Simulation summary

Task: estimate the r2SCAN result for TaSbO5 in Pm, #6.
Answer: theoretical minimum direct band gap 2.566 eV

Q: What does r2SCAN give for Cd6S5Se in P3m1, #156?
A: The theoretical minimum direct band gap is 1.230 eV.

Task: estimate the LDA result for ordered Ba0.5Ca0.5FCl in P4mm, #99 (+1.6% uniaxial strain along [001]).
Answer: theoretical minimum direct band gap 4.735 eV

Q: What does HSE06+D3(BJ) give for TiSiC2 in R3m, #160 (+0.8% uniaxial strain along [11-20])?
A: The theoretical minimum direct band gap is 2.232 eV.

Experimentally, unstrained WO3 (P21/c) has a smallest direct gap of 3.5 eV (direct optical gap, photoelectrochemical).
Q: What does PBE give for gamma-WO3 (+1.8% shear strain between [100] and [010]) (remark: doubtful: the cell may not be fully relaxed)?
A: The theoretical minimum direct band gap is 1.283 eV.

In the lab, unstrained InP (F-43m) shows a band gap of 1.34 eV (298 K).
Q: What does r2SCAN+SOC give for zincblende InP in F-43m, #216 (-1% biaxial strain in the (001) plane)?
A: The theoretical minimum direct band gap is 0.873 eV.

Task: estimate the PBE0@PBE result for ordered Ge0.25Si0.75O2 in Pmmm, #47.
Answer: theoretical minimum direct band gap 6.739 eV

Task: estimate the PBE+D3(BJ) result for PbSiPAs in R3m, #160.
Answer: theoretical minimum direct band gap 0.862 eV

Q: What does HSE06@PBE give for ordered Ge0.5Si0.5O2 in Fmmm, #69 (at 12 GPa)?
A: The theoretical minimum direct band gap is 6.620 eV.

Q: What does HSE06+D3(BJ) give for RbAu in Pm-3m (on the lattice of CsAu)?
A: The theoretical minimum direct band gap is 2.025 eV.

Measurements on unstrained CuI (F-43m) find a band gap of 3.0 eV.
Task: estimate the PBEsol0 result for wurtzite CuI in P63mc (+2% uniaxial strain along [0001]).
Answer: theoretical minimum direct band gap 2.433 eV

Task: estimate the PBEsol result for CdZnNbVO7 in P1.
Answer: theoretical minimum direct band gap 2.807 eV

Q: What does HSE06@PBE give for RbPt2S3 in R-3m, #166?
A: The theoretical minimum direct band gap is 2.182 eV.

Q: What does GLLB-SC give for ordered Na0.5Li0.5BO2 in I-4, #82 (at 1.5 GPa)?
A: The theoretical minimum direct band gap is 11.06 eV.

Q: What does LDA give for CaHgGeSe3 in P-6, #174?
A: The theoretical minimum direct band gap is 1.296 eV.

Task: estimate the r2SCANh result for SrZrO2S in P4/mmm, #123.
Answer: theoretical minimum direct band gap 3.582 eV

Q: What does HSE06 give for ordered Sc0.6Al0.2Ga0.2N in Imm2, #44 (+0.75% biaxial strain in the (010) plane)?
A: The theoretical minimum direct band gap is 2.194 eV.

Task: estimate the LDA result for HfPtS2Se2 in P3m1, #156 (+2% uniaxial strain along [1-100]).
Answer: theoretical minimum direct band gap 1.141 eV

Task: estimate the r2SCAN+D3(BJ) result for ordered Ge0.5Si0.5N in R3m, #160.
Answer: theoretical minimum direct band gap 2.446 eV

Task: estimate the HSE06@PBE result for HfZr2SnSe8 in I-4, #82.
Answer: theoretical minimum direct band gap 1.593 eV

Task: estimate the r2SCAN result for MgYGaO4 in I4mm, #107.
Answer: theoretical minimum direct band gap 4.009 eV

Q: What does WC give for Cs3BiSbBr9 in P3m1, #156?
A: The theoretical minimum direct band gap is 2.291 eV.

Task: estimate the LDA result for 1T-HfS2.
Answer: theoretical minimum direct band gap 1.634 eV

Task: estimate the GW (G₀W₀@PBEsol) result for ordered Si0.5Ge0.5 in P3m1, #156 (at 3 GPa).
Answer: theoretical minimum direct band gap 1.571 eV